{"formula": "RuNi2Cu", "sg": "P-6m2", "case": "neutral Ru-on-Cu antisite, 36-atom cell, from the pure elements", "xc": "DFT (PBEsol)", "ΔE_f [eV]": 0.9}